Crystal	Symmetry	System	Functional	Remark	Result
Si4GeSn3	Cm	+2% strain applied along the [100] axis	PET-MAD-S 1.6 (machine-learned potential)	-	strain energy 3.065 meV per atom; tension-positive uniaxial stress 1.898 GPa
HfSiC2	P63mc	-	PBEsol	-	lowest q = 0 optical phonon frequency ν_opt (minus sign if imaginary) 45.51 cm^-1
NiCu	Pm-3m	-	PBEsol	-	volume 10.8 Å3/atom
Ag2CuIn	P3m1	[11-20], [0001] shear strain component = +6.75%	PBE	-	average DOS within approximately ±0.2 eV of the Fermi level 0.282 states/eV per atom; mean carrier speed at the Fermi energy 10.07 10⁵ m/s
ScFe3Mn3Sn6	P6mm	(0001)-plane biaxial strain: +1.5%	PBE	doubtful: the average over energy may be far from the value at the Fermi level itself, and can even change the other way	average DOS within approximately ±0.4 eV of the Fermi level 0.709 states/eV per atom
BaTiInSi2	Cmmm	-	PET-OMat-S (machine-learned potential)	-	lowest q = 0 optical phonon frequency ν_opt (minus sign if imaginary) -32.41 cm^-1
ScCdInO4	R3m	-	PBEsol	without LO-TO splitting	top zone-centre optical mode 575 cm^-1
ScNbH2	Pmmm	(100)-plane biaxial strain: +2.4%	PET-MAD-S 1.6 (machine-learned potential)	-	lowest q = 0 optical phonon frequency ν_opt (minus sign if imaginary) 201.2 cm^-1